wurtzite GaN (P63mc), B on Ga's site next to B on Ga's site, charge +1, spin 1/2, about C1 symmetry, nucleus: Ga with 4 N at 1.93 to 2.00 Å, 2.0 Å from the atom with the most spin by r2SCAN on HSE06 geometries → ⁶⁹Ga quadrupole coupling constant 18.0 MHz, Voronoi spin population of the atom -0.007 electrons